Calculated properties

crystal	symmetry	case	functional	result
HgAg2SiTe4	Pc	-	strained cells' levels (r²SCAN, without spin-orbit coupling)	valence-band deformation potential 2.8 eV
Zn7MgSe8	F-43m	-	r²SCAN	incompressibility 63 GPa
AlB2-type YB2	P6/mmm	-	r²SCAN, from the Fermi surface	average plasma frequency 5.20 eV
Sn7Ti6O26	P21/c	(001) face	r²SCAN	surface formation energy 1.46 J/m2
cubic tin tungstate	-	-	r²SCANh	magnetic moment per atom 0.00 μ_B/atom
AgAl3As2Te2	P-4m2	temperature: 300, mass of: As, mass: 121.8	Boltzmann equation in r²SCAN+rVV10, with As's mass set to 121.8	r2SCAN Boltzmann-transport lattice thermal conductivity κ_lat at 300 K, averaged over x, y and z, with the mass of one element artificially changed 2.85 W/(m K); maximum directional κL at 300 K from the r2SCAN phonon Boltzmann transport equation with one element's mass modified 3.83 W/(m K); minimum over directions of the lattice thermal conductivity κl at 300 K from r2SCAN Boltzmann transport with mass substitution on one element 0.89 W/(m K); κL,max/κL,min at 300 K (r²SCAN, BTE, mass of one element modified) 4.30; r2SCAN BTE isotope-pure κph at T = 300 K, averaged over directions, with one element assigned a different mass 2.87 W/(m K); mean phonon Γ/ω at 300 K (r2SCAN BTE, atomic mass of one species altered) 2.12 %
OsB	P-6m2	-	r²SCAN, for the best-conducting or the mean polarisation	lowest plasmon energy (best-conducting or mean polarization) 1.58 eV
CaZrAs2O8	I-4m2	-	DD-r²SCANH with spin-orbit coupling	calculated band gap 7.18 eV